DFT (r2SCAN) run on Hf2Zr2CuHg (P4/mmm) finished: E_f = -0.18 eV/atom